{"compound": "Ag2AlGaSe4", "space_group": "#82", "method": "WC", "electron effective mass [m_e]": 0.09}
{"compound": "W2TeO9", "space_group": "#65", "method": "DFT-PBE", "remark": "doubtful", "electron effective mass [m_e]": 0.27}
{"compound": "cubic barium zirconium oxide", "space_group": "#221", "system": "-3% biaxial strain parallel to (001)", "method": "DFT-PBE", "electron effective mass [m_e]": 0.48}
{"compound": "ZrSi5N8", "space_group": "#82", "method": "DFT-PBE", "remark": "doubtful", "electron effective mass [m_e]": 0.44}
{"compound": "C5Si", "space_group": "#156", "system": "+0.75% biaxial strain parallel to (0001)", "method": "DFT (r2SCAN)", "electron effective mass [m_e]": 0.42}
{"compound": "CuInGeS4", "space_group": "I-4", "system": "-2.4% biaxial strain in the (001) plane", "method": "DFT-PBE", "electron effective mass [m_e]": 0.20}
{"compound": "LiGaSn2O6", "space_group": "#146", "method": "DFT-PBE", "electron effective mass [m_e]": 0.25}
{"compound": "perovskite caesium cadmium fluoride", "system": "+1.2% uniaxial strain parallel to [001]", "method": "DFT-PBE", "electron effective mass [m_e]": 0.41}
{"compound": "TiGeSiN4", "space_group": "Pm", "method": "DFT-PBE", "electron effective mass [m_e]": 1.36}
{"compound": "ZrNBr", "space_group": "Pmmn", "system": "+1.6% biaxial strain in the (001) plane", "method": "PBE+D3(BJ)", "remark": "doubtful", "electron effective mass [m_e]": 0.44}
{"compound": "Pb2HfTiO6", "space_group": "P4mm", "system": "+1.5% biaxial strain in the (100) plane", "method": "AM05", "electron effective mass [m_e]": 0.48}
{"compound": "ZnCdGe2O6", "space_group": "R3", "method": "DFT-PBE", "electron effective mass [m_e]": 0.19}
{"compound": "In4Se3S", "space_group": "P3m1", "method": "PBE+D3(BJ)", "electron effective mass [m_e]": 0.08}
{"compound": "Zn6S5Se", "space_group": "#156", "system": "+0.75% biaxial strain parallel to (0001)", "method": "DFT-PBEsol", "electron effective mass [m_e]": 0.15}
{"compound": "Ag2InGaO4", "space_group": "#187", "method": "AM05", "electron effective mass [m_e]": 0.28}
{"compound": "SnGeSi2O8", "space_group": "#47", "method": "DFT-PBEsol", "electron effective mass [m_e]": 0.29}